{"compound": "InBaGeF(01-12)", "space_group": "P3m1", "method": "DFT (r2SCAN)", "remark": "may be polar", "surface energy per unit area [J/m²]": 0.6}
{"compound": "Mg4Se3S", "space_group": "R3m", "method": "DFT (r2SCAN)", "compression modulus [GPa]": 52}
{"compound": "BaSiTeO6", "space_group": "P312", "method": "HSE06 with spin-orbit coupling where it matters, at 300 K", "HSE06 electron DOS mass [m_e]": 0.55}
{"compound": "Mg2Ti3O8", "space_group": "P63mc", "method": "r2SCANh, of the electrons alone, at long wavelengths", "birefringence Δn": 0.417, "refractive index": 2.079}
{"compound": "Ag2CaS2", "space_group": "P-3m1", "method": "perturbation theory (r2SCAN)", "ε_inf specified in the AMSET settings": 6.5}
{"compound": "Hg3Dy2(10-1)", "space_group": "P2_1/m", "method": "DFT (r2SCAN)", "surface energy per unit area [J/m²]": 1.0}
{"compound": "rock-salt gadolinium bismuthide", "method": "DFT (r2SCAN)", "ΔE_f [eV/atom]": -1.1}
{"compound": "Cr2CdTe4", "space_group": "Fd-3m", "method": "DFT (r2SCAN)", "crystal density [g/cm³]": 6.07, "decomposition energy ΔE_d (compound minus competing phases) [meV atom⁻¹]": -2, "cohesive energy of the solid [eV/atom]": 2.94}